Simulation summary

compound	theory	remark	migration energy of the substitutional silver–gold vacancy complex along [-111] [eV]	migration energy of the substitutional silver–gold vacancy complex along [1-45] [eV]
Ag GB diffusion in fcc Au (along the Σ7 (321)[-111] symmetric tilt GB)	r2SCAN meta-GGA	this method missed its lab check	0.43	0.50